First-principles data

NiCo3Fe4 [P4/mmm, no. 123] by LAK (remark: doubtful: it includes the strain energy of another functional's geometry) → formation energy -0.19 eV/atom
indium monosulfide [Pnnm, no. 58], +3.6% biaxial strain in the (100) plane by PBE → average electron effective mass 0.41 m_0; vs expt.: unstrained InS (orthorhombic, Pnnm): electron mass 0.4 m_e